[r2SCAN meta-GGA] Al2CoNi (P2/m): density of states within about 0.4 eV of the Fermi energy = 0.539 states/eV per atom, spin polarization around the Fermi energy = -32.40 %, max. atomic spin moment ms = 1.068 μ_B